DFT results

compound & space group & theory & remark & result \\
\hline
TlTaBr$_{5}$Cl$_{3}$ & P$\bar{1}$ & r2SCAN+rVV10 & without LO-TO splitting & highest-frequency Γ mode without LO–TO splitting 362 1/cm \\
MgPdAs & F-43m & r2SCAN meta-GGA & - & electrical resistivity at 300 K 24.2 μΩ·cm \\